Crystal; Space group; Case; Theory; Remark; Result
Ru(0001), with a quarter layer of O in hcp hollows (2×2); -; "surface Ru atom (bonded to 9 Ru, and to S of the adsorbate; 1.1 Å below the adsorbate-free surface's top heavy atom) beside intact adsorbed BuSH, coverage 0.99 per nm²"; RPBE ΔSCF on r²SCAN+rVV10 geometries; its lab check passed, but had no case like this; "core-level Ru 3d5/2 binding energy (from the Fermi level, calibrated to one measured line) 279.68 eV; core-level Ru 3d5/2 binding-energy shift (relative to the substrate's own line) -0.32 eV"
silanol-terminated alpha-cristobalite SiO2 (101) surface, 4.9 OH nm⁻², all single silanols; -; etch step (*O)3Si(OH) + HCl(g) → (*O)2SiCl(OH) + *OH (HCl breaking the Si-O back bond), 1.63 nm² cell; transition-state theory on RPBE//r²SCAN+rVV10; r2SCAN+rVV10 missed its lab check on barriers; "log10 of the rate of crossing the barrier in s⁻¹ (from the gas at 1 Torr, per free site, 25 °C) -22.7; log10 of the rate of crossing the barrier in s⁻¹ (from the gas at 1 Torr, per free site, 250 °C) -12.2; log10 of the rate of crossing the barrier in s⁻¹ (from the gas at 1 Torr, per free site, 600 °C) -6.5"
otherwise clean Si(001)-2×1, with one C atom just under the site; -; "reaction SiH2Cl* → SiH2* + Cl* (decomposition of an adsorbed fragment; the group's Cl moves to a surface Si atom that is two bonds from its site, and its Si atom bonds to a surface Si atom that is two bonds from its site) at the two atoms of one dimer (Si-SiH2Cl and Si-Cl), 2.36 nm² cell"; r²SCAN+rVV10; not checked against measurements; reaction energy (to the product, at the best site found) -1.17 eV
gas-phase dissociative electron attachment e⁻ + InMe2(CH2tBu) → InMe(CH2tBu) + CH3⁻; -; -; B2GP-PLYP-D3(BJ)//ωB97X-D3(BJ); not checked against measurements; thermochemical threshold energy at 0 K 2.68 eV
B4C; Cm; point defect P_i; r²SCAN with HSE06 band edges; a lower state may be missing; "zero phonon line (hole capture at charge -1) 2.08 eV; relaxation energy (hole capture at charge -1) 0.19 eV; mean phonon energy (hole capture at charge -1) 104 meV; lower bound on the Huang Rhys factor (hole capture at charge -1) 1.9; classical barrier to nonradiative capture (hole capture at charge -1) 4.60 eV; emission width at 300 K (hole capture at charge -1) 0.34 eV"
InGaZnO4 in the amorphous phase; -; In atom (bonded to 5 O at 2.11 to 2.26 Å), defect-free, quenched sample 7; LAK on r²SCAN geometries; "such values missed their lab check, which had only other elements; a learned potential made the glass"; quadrupole coupling C_Q of ¹¹⁵In -94 MHz
gaseous V(NMe2)3; -; name: tris(dimethylamido)vanadium; ωB97M-V//ωB97X-D3(BJ); -; change in the cation's energy on relaxing from the neutral's geometry -0.69 eV
gas-phase bond fission of InBrI yielding InBr + I; -; -; r²SCAN-D4//ωB97X-D3(BJ); not checked against measurements; bond dissociation energy at 0 K 1.09 eV
interstitial F in amorphous Ga-Zn oxide (Ga:Zn = 2:1); -; at a site where it rests at charge -1 as a fluoride ion, with F bonded to Zn at 1.97 Å, Zn at 2.01 Å, Fermi level at the conduction band minimum, against ½F2; DD-PBE0; "a learned potential made the glass; not checked against measurements; one site in one model"; formation energy (charge -1) -4.47 eV
bare Rh(111); -; "C atom (in C4H4S; bonded to H and C, and to 2 Rh of the surface) of reacted thiophene (rearranged), coverage 1.01 per nm²"; r²SCAN+rVV10; other products may be lower; "bond length C-H 1.09 Å; bond length C-C 1.46 Å; shortest bond length C-Rh (to the surface) 2.00 Å; longest bond length C-Rh (to the surface) 2.06 Å; height above the adsorbate-free surface's top heavy atom 1.7 Å"
Mg on W's site in free-standing monolayer 2H-WSe2; -; -; HSE06; such values missed their lab check; "transition level above valence band (+1/0) 0.10 eV; transition level below conduction band (+1/0) 1.97 eV; transition level relative to the vacuum level (+1/0) -5.37 eV; transition level above valence band (0/-1) 0.92 eV; transition level below conduction band (0/-1) 1.16 eV; transition level relative to the vacuum level (0/-1) -4.56 eV"
isolated neutral Xe–La atom pair; -; lowest electronic state found; scalar-relativistic r²SCAN; -; "highest occupied orbital energy (0.35 Å apart) -3.61 eV; highest occupied orbital energy (0.4 Å apart) -2.28 eV; highest occupied orbital energy (0.45 Å apart) -2.18 eV; highest occupied orbital energy (0.5 Å apart) -7.57 eV; highest occupied orbital energy (0.6 Å apart) -5.71 eV; highest occupied orbital energy (0.7 Å apart) -3.83 eV"
rock salt AlN with Ca on 8.33% of the cation sites and V on 4.17% of the cation sites; -; stress-free, one quasi-random Al42Ca4V2N48 cell; r²SCAN+rVV10; this method missed its lab check; energy relative to the wurtzite phase 334.3 meV per formula unit
shorted metal-ferroelectric-metal structure of Pca2_1 ZrO2(001) with Ir(111) as top and bottom electrodes; -; 8 cation planes thick, fcc Ir strained to fit the film, abrupt single-domain model, polarization counted from cubic fluorite, at the interface that the polarization points toward; r²SCAN+rVV10; "not checked against measurements; the electrode is strained by up to 6.2%"; "areal density of contacts from the film's O to the electrode's Ir 7.5 per nm²; shortest length of contacts from the film's O to the electrode's Ir 2.14 Å; mean length of contacts from the film's O to the electrode's Ir 2.18 Å; areal density of contacts from the film's Zr to the electrode's Ir 30.0 per nm²; shortest length of contacts from the film's Zr to the electrode's Ir 2.68 Å; mean length of contacts from the film's Zr to the electrode's Ir 3.18 Å"
tetragonal P42/nmc ZrO2 with Mg and Nb substituting 3.12% and 6.25% of the cations, respectively; -; stress-free, one quasi-random Zr29Nb2MgO64 cell; LDA; the same calculation in r2SCAN+rVV10 missed its lab check; "mean static permittivity (at fixed strain) 41.4; lowest principal static permittivity (at fixed strain) 21.6; middle principal static permittivity (at fixed strain) 49.1; highest principal static permittivity (at fixed strain) 53.5"
diamond cubic Si; Fd-3m; Au on Si's site next to N on Si's site, charge +1, spin 1/2, about C1 symmetry, nucleus: Si with 3 Si at 2.33 to 2.36 Å and 1 Au at 2.42 Å, with the most spin; r²SCAN on HSE06 geometries; -; net spin on the atom (in its Voronoi cell) 0.188 electrons
GaN(10-10) clean surface; -; "reaction B(C2H5)3(g) → B(C2H5)2* + C2H5* (dissociative adsorption; B(C2H5)2 goes to the N atom and C2H5 to the Ga atom) at two top atoms that surface each other across a trough (bare Ga and bare N), 1.32 nm² cell"; HSE06-D3(BJ)//r²SCAN+rVV10; not checked against measurements; "adsorption energy before reaction (negative if bound) -1.79 eV; reaction energy (from the separated reactants to the product) -2.04 eV"
a-In-Zn-O (cation ratio In:Zn = 1:2); -; "O atom (bonded to 1 In and 2 Zn; to 2 In and 2 Zn without the defect; 2.53 Å from the defect) at interstitial H (charge -1; as H on metal; nearest metals Zn at 1.7 Å, Zn at 1.8 Å, In at 2.1 Å, Zn at 3.1 Å and Zn at 3.7 Å)"; HSE06 on r²SCAN geometries; "such values missed their lab check; a learned potential made the glass; usually not the lowest form at this charge"; quadrupole coupling C_Q of ¹⁷O 4.43 MHz
B impurity at the fcc Cu Σ9 (221)[1-10] symmetric tilt GB; -; interstitial, 5.21 solute atoms per nm²; r2SCAN; -; "shortest B-Cu distance 2.08 Å; shortest B-B distance 2.53 Å; Bader charge of the B solute -0.29 e; expansion normal to the boundary, relative to the clean one 0.24 Å"
substrate-free ZrO2 film with a thickness of 8 cation layers, cut parallel to the (011) plane of the polar Pca21 crystal; -; polar axis c, with 1 HF taken up on each face per 38 Å² cell; PBEsol on r²SCAN+rVV10 geometries; "not checked against measurements; includes the effect of the field from its faces' net charge; it may have no barrier to the lower form; only metastable"; "excess energy per surface area (mean of both faces, relative to the crystal and free HF at 0 K) 0.595 J/m²; energy relative to the bulk monoclinic (P21/c) phase and free HF at 0 K 227.9 meV per cation"
Ce-doped polar orthorhombic HfO2 (Pca2₁) with Ce on 12.5% of cation sites; -; (111) film at +2% biaxial strain, one quasi-random Hf28Ce4O64 cell, single domain, axis 1 the long one and 3 along the polarization as counted from fluorite; PBEsol; not checked against measurements; "piezoelectric constant e33 -1.44 C/m²; piezoelectric constant e31 -2.33 C/m²; piezoelectric constant e32 -1.50 C/m²; piezoelectric constant e15 -0.36 C/m²; piezoelectric constant e24 0.65 C/m²"
the reaction PO* → O* + P* on Al-terminated Al3Ta(110); -; -; optB88-vdW//rev-vdW-DF2; "the same calculation in rev-vdW-DF2 missed its lab check; the saddle is mainly another motion than the bond's breaking"; activation barrier from the adsorbed reactant 0.19 eV
hexagonal La2O3; -; point defect V_O, on the O site with 4 La neighbours at a mean 2.39 Å, net spin 0 μB at charge +2 and 1 μB at charge +1, in a metastable form at charge +1; DD-r²SCAN; such barriers missed their lab check, and real ones can be far lower; Marcus capture barrier (electron capture at charge +2) 0.12 eV
shorted metal-ferroelectric-metal structure of Pca2_1 Hf0.5Zr0.5O2(001) with Mo(110) as top and bottom electrodes; -; 8 cation planes thick, ordered alloy, bcc Mo strained to fit the film, abrupt single-domain model, polarization counted from cubic fluorite, with 1/2 O added and 1/2 H added for each outermost cation at its top interface, polarized toward the top interface; TASK on r²SCAN+rVV10 geometries; not checked against measurements; shift of the top interface's electron barrier from the stoichiometric interface's 0.08 eV
CH3CHCH2 adspecies on the Al termination of RuAl(100); -; -; detailed balance with unit sticking on r²SCAN+rVV10//rev-vdW-DF2; the same calculation in rev-vdW-DF2 missed its lab check on binding energies; "log10 of the desorption rate constant in s⁻¹ (200 °C) 9.8; log10 of the desorption rate constant in s⁻¹ (300 °C) 11.1; log10 of the desorption rate constant in s⁻¹ (400 °C) 11.9"
amorphous HfO2 with 6.7×10¹⁴ OH/cm²; -; "reaction O-[C5H13O2Si]* + Hf(OtBu)4 → O-Hf(OtBu)3* + [C5H13O2Si]OtBu* (Hf(OtBu)4 = tetrakis(tert-butoxo)hafnium) at a full inhibitor layer of trimethoxy(propyl)silane (bound by Si(nPr)(OMe)3 + H* → SiC5H13O2* + CH4O; 2.5 per nm²), 1.19 nm² cell, gas at 10 Pa"; transition-state theory on optB88-vdW//r²SCAN+rVV10; "not checked against measurements; a higher saddle may lie on the way; an unconfirmed saddle; crowded by its periodic images; one patch of a glass that a learned potential made; other bonds change too; the product can fall back, so it assumes a further step that takes 1 s; with estimated vibrations"; "log10 of the net rate per site in s⁻¹, ignoring competing reactions (150 °C) -32.1; log10 of the net rate per site in s⁻¹, ignoring competing reactions (250 °C) -30.0; log10 of the net rate per site in s⁻¹, ignoring competing reactions (350 °C) -28.6"
an extra In atom in hydrogenated amorphous silicon, with 10% H; -; charge +1, mean over cells; PBEsol on r²SCAN geometries; "not checked against measurements; a learned potential made the glass; a lower path may be missing; a saddle is unconfirmed; may be too low, as a lower state was found"; barrier to migrate 10 Å from its lowest site 2.16 eV
a-Ga-Zn-O (cation ratio Ga:Zn = 5:1); -; "Zn atom (bonded to 4 O; to 5 O without the defect; 3.80 Å from the defect) at an O vacancy holding one H (charge +1; as H on metal; the missing O was bonded to 3 Ga; nearest metals Ga at 1.8 Å, Ga at 2.0 Å, Ga at 2.0 Å, Zn at 3.2 Å and Ga at 3.4 Å)"; r2SCAN; "not checked against measurements; a learned potential made the glass; includes a lasting rearrangement of the glass; without the cell's charged background, about 0.2 eV higher per unit of positive charge; with the core hole its sign may differ"; "initial-state Zn 1s binding-energy shift (relative to its element's mean in the defect-free film) -0.62 eV; initial-state Zn 1s binding-energy shift (relative to the same atom without the defect) -0.73 eV"
a-Ga-Zn-O (cation ratio Ga:Zn = 1:2); -; "O atom (bonded to 1 Ga and 2 Zn; 2.70 Å from the defect) at interstitial H (charge -1; as a hydroxyl; nearest metals Zn at 2.4 Å, Ga at 2.5 Å, Zn at 2.5 Å, Zn at 2.5 Å and Ga at 3.0 Å)"; LAK on r²SCAN geometries; "such values missed their lab check; a learned potential made the glass; metals trap two of the electrons, and in HSE06 such forms are almost never as stable as charge +1"; quadrupole coupling C_Q of ¹⁷O 5.13 MHz
amorphous In-Ga-Zn oxide (In:Ga:Zn = 1:3:6); -; Zn atom (bonded to 4 O at 1.98 to 2.09 Å), defect-free, quenched sample 2; r²SCAN with semicore states; "such values missed their lab check; a learned potential made the glass"; quadrupole coupling C_Q of ⁶⁷Zn 29.0 MHz
theta-Al2O3; -; sodium diffusing interstitially, path: the lowest for long-range travel along one line, charge +1; r2SCAN; "a rival form or path lies close; not checked against measurements"; "migration volume (positive if pressure raises the barrier) 1.0 Å³; slope of the migration barrier with tensile biaxial strain in the (001) plane 3 meV/%; slope of the migration barrier with tensile strain under uniaxial stress along [100] 30 meV/%"
NH2 on a (2×1)-O overlayer at threefold hollows on W(110), θ_O = 1/2 ML; -; coverage 0.88 per nm², intact; RPBE; not checked against measurements; adsorption energy (negative if bound) -3.07 eV